Computed values

| crystal | symmetry | system | functional | remark | result |
|---|---|---|---|---|---|
| a Ge dangling bond (backed by three Ge) near the interface of Al2O3 on Ge(001) | - | 0.6 Å into the Ge from interface 2, the lower (001) face of Ge against Al2O3, total charge 0, reaction: Ge-H → bare Ge + H in a nearby bond | HSE06 + transition-state theory with a kT/h prefactor | one path at one site in one model; not checked against measurements | base-10 logarithm of the zero-point-corrected forward rate in s⁻¹ at 125 °C -12.0; base-10 logarithm of the zero-point-corrected forward rate in s⁻¹ at 400 °C -1.6; log10 kr (s⁻¹, ZPE-corrected, T = 125 °C) 4.1; log10 kr (s⁻¹, ZPE-corrected, T = 400 °C) 8.0 |
| Ag diffusion along the coincidence interface of Cu(111) with two sheets of graphene | - | 12:13 surface unit cell match, twist angle 16.1°, graphene strain -1.5% and -1.5% | r²SCAN+rVV10 | the same calculation in r2SCAN missed its lab check; an idealized interface | diffusion activation energy along [1̄01], including any defect formation 1.54 eV; diffusion activation energy along [12̄1], including any defect formation 1.54 eV; activation energy in the easiest direction minus the bulk value -0.38 eV; Ea,gb(min) − Ea,bulk + ΔE_seg -0.94 eV |
| rock salt AlN with Li on 2.08% of the cation sites and Hf on 4.17% of the cation sites | - | stress-free, one quasi-random Al45Hf2LiN48 cell | r²SCAN+rVV10 | - | ECN(N) 5.9; mean bond length around N 2.030 Å |
| c-silicon | - | interstitial sodium atom paired with substitutional gold, total spin moment of 0 μB in the 0 charge state and 1 μB in the -1 charge state, with a metastable structure in the 0 charge state | r²SCAN | the spin is unsure | ΔQ in the one-dimensional configuration coordinate diagram (0/-1) 2.65 amu^½ Å; largest atomic displacement between the 0 and -1 charge states 0.14 Å |
| near-interface oxygen vacancy in the a-Al₂O₃/ZnO(112̄0) stack | - | in ZnO, 5.5 Å from interface 1, bonded to 4 Zn atoms | HSE | one site in one model | integrated spin density in charge state 0 0.00 μ_B; shortest Zn-Zn distance across the vacancy in charge state 0 2.84 Å |
| polar Pca2_1 ZrO₂(001) slab between the (111) faces of two gold electrodes shorted together | - | film: 8 cation layers, single domain, electrodes: FCC Au strained to film, interfaces: abrupt, polarization reference: cubic fluorite | r²SCAN+rVV10 | not checked against measurements; an electrode reconstructed | zero-field Pz of the mid-film structure (cubic fluorite reference) 56.3 μC/cm²; electric displacement at the centre of the film 56.8 μC/cm²; out-of-plane lattice strain in the center of the film relative to bulk under the same in-plane strain -0.5 % |
| Ti transport along the (202̄1)/[12̄10] symmetric tilt grain boundary in hexagonal close-packed Ru | - | - | r²SCAN | this method missed its lab check | Em of the substitutional Ti–Ru vacancy pair along [12̄10] 1.75 eV; Em of the substitutional Ti–Ru vacancy pair along [101̄4̄] 3.12 eV |
| the reaction H2O* → OH* + H* on Rh(111) precovered with 3.0 CH2CHCH2 per nm² | - | 1.01 nm² cell | rev-vdW-DF2 | this method missed its lab check on clean surfaces' barriers; it binds differently on the clean surface | ΔΔE_TS (covered − clean, each vs. gas phase) -0.04 eV |
| initially bare Ge(100), with buckled dimers (p(2×2)), after adsorbing 9.4 Cl per nm² | - | 1.28 nm² cell | RPBE//r²SCAN+rVV10 | a rebuilt layer, which a real surface needn't reach; r2SCAN+rVV10 missed its lab check on level shifts | ΔV_vac relative to the unmodified surface, referenced to the bulk-like potential in the slab interior 1.49 eV |
| hafnium orthosilicate | I4₁/amd | phosphorus incorporated on the silicon sublattice paired with nitrogen incorporated on the oxygen sublattice, q = -1, S = 1/2, approximately C1 symmetry | PBEsol on HSE06 geometries | this charge is never the stable one; not a gapped ground state in this method | combined contribution of all hafnium atoms to the net spin magnetisation 0.70 electrons; combined contribution of all nitrogen atoms to the net spin magnetisation 0.00 electrons; combined contribution of all oxygen atoms to the net spin magnetisation 0.25 electrons; combined contribution of all phosphorus atoms to the net spin magnetisation 0.01 electrons; combined contribution of all silicon atoms to the net spin magnetisation 0.03 electrons |
| (0001)-oriented wurtzite Al₀.₆₇Sc₀.₃₃N between shorted (111)-oriented platinum electrodes | - | 8 cation planes thick, ordered alloy with zigzag chains of the rarer cation, fcc Pt strained to fit the film, abrupt single-domain model, polarized from bottom to top, with one N vacancy in the layer of cation plane 6 from the bottom, one per 55 Å², neutral cell, planes counted from the interface that the polarization points away from | r²SCAN+rVV10 | not checked against measurements | local density of states at the Fermi energy in cation plane 7 0.0077 per eV per cation; local density of states at the Fermi energy in cation plane 8 0.018 per eV per cation |
| HfO2 | Pca21 | Y on Hf's site next to interstitial H, charge +1, spin 1/2, about C1 symmetry, nucleus: O with 3 Hf at 2.06 to 2.31 Å and 1 O at 2.36 Å, 2.36 Å from the atom with the most spin | HSE | the electron may be partly the host's own | Np↑ − Np↓ in the atom's PAW sphere 0.255 electrons |
| aluminum arsenide | F4̄3m | knocked-on arsenic atom, struck atom bonded to 4 Al, 144 atoms per cell, 0 K, momentum transfer along [0.32 -0.48 1], 26° off the direction to a bonded atom, Al lying 2.2 Å downrange at a lateral offset of 1.1 Å | r²SCAN molecular dynamics | - | peak kinetic energy of any non-PKA atom (6.91 eV recoil) 2.3 eV; peak kinetic energy of any non-PKA atom (8.29 eV recoil) 2.7 eV; peak kinetic energy of any non-PKA atom (9.95 eV recoil) 3.2 eV; peak kinetic energy of any non-PKA atom (11.9 eV recoil) 3.9 eV; peak kinetic energy of any non-PKA atom (14.3 eV recoil) 4.7 eV; peak kinetic energy of any non-PKA atom (17.2 eV recoil) 5.6 eV |
| TaP | I41md | cleavage on the (001) plane, NbAs-type structure, cut between atomic planes 1.90 Å apart, with Ta outermost on one side and P on the other | r²SCAN | not checked against measurements; r2SCAN probably overstates the clean faces' magnetism; the clean faces are a reconstruction, which may need heat to form | Griffith work of fracture after relaxation in a 1×1 in-plane cell (both fracture surfaces together) 3.57 J m⁻² |
| Si₂₂C₂₂O₃₃H₆₆ supercell representing low-k OSG (SiCOH) with one terminal methyl per Si | - | reaction Si-CH3 + HBr → Si-Br + CH4 of one molecule with one Si-CH3 bond, one bond selected for low ETS, r = 1.85 Å, θ(Si–C–X) = 111°/111°/113°, nearest neighbors of attacked Si: 2 O and 2 C, of leaving C: 3 H and 1 Si | r²SCAN+rVV10 | this method missed its lab check on reaction energies; the glass is a bond-switching model | reaction free energy ΔG (T = 25 °C, p = 1 bar for each gas, byproduct desorbed into the gas) -1.02 eV; reaction free energy ΔG (T = 400 °C, p = 1 bar for each gas, byproduct desorbed into the gas) -0.98 eV; reaction free energy ΔG (T = 900 °C, p = 1 bar for each gas, byproduct desorbed into the gas) -0.90 eV |
| amorphous Al₂O₃ on an amorphous InGa₃Zn₂O₈ substrate | - | O atom (bonded to 3 Al at 1.77 to 1.84 Å; 3.1 Å from the defect's centre; 3.4 Å into the amorphous Al2O3 from the interface) at an O vacancy (charge 0; 1.2 Å into the amorphous Al2O3 from the interface) in a stack | HSE | one small model of the interface; includes a wider rearrangement of the stack; atoms move off their sites | IAO partial charge on O in the ground state -0.89 e |